DFT results

LAK on r2SCAN geometries run on In-Ga-Zn oxide (amorphous, 1:1:4 metal atomic ratio), Zn atom (bonded to 4 O at 1.90 to 2.04 Å) (the higher in coupling of 2 such), melt-quench model no. 1, without defects (remark: such values missed their lab check; a learned potential made the glass) finished: zinc-67 quadrupolar coupling C_Q = 20.2 MHz
r²SCAN run on amorphous In-Ga oxide (In:Ga = 1:5), metal with a share of the trapped electrons at interstitial H (charge -1; with two electrons trapped on metals) (remark: such values missed their lab check; a learned potential made the glass; some sites include a lasting rearrangement of the glass; most sites are probably less stable than at charge +1) finished: mean abs(C_Q) of ⁷¹Ga for 5 sites with Ga as that atom = 24.2 MHz, minimum absolute ⁷¹Ga quadrupolar coupling constant C_Q among 5 sites where that atom is Ga = 18.7 MHz, maximum absolute ⁷¹Ga quadrupolar coupling constant C_Q among 5 sites where that atom is Ga = 32.6 MHz, 1σ dispersion of the absolute quadrupole coupling constant C_Q of gallium-71 over 5 sites occupied by gallium = 5.1 MHz